mBJ predicts that MgCdZn2Sn2O8 [Pm] has an electron effective mass of 0.34 electron masses.